Simulation summary

ωB97M-V/SMD//B3LYP-D4 with no outer waters gives the aqueous equilibrium [NbO(OH)4(H2O)]⁻ + C2H2O4 ⇌ [NbO(C2O4)(OH)2(H2O)]⁻ + 2 H2O (ligand, in any protonation state: oxalate) (remark: not checked against measurements, and ωB97M-V/SMD's mean absolute error on binding constants is 8.1 log units) a decimal logarithm of the equilibrium constant K at 25 °C of 19.2 and a ΔG° of reaction at 25 °C of -109.4 kJ/mol.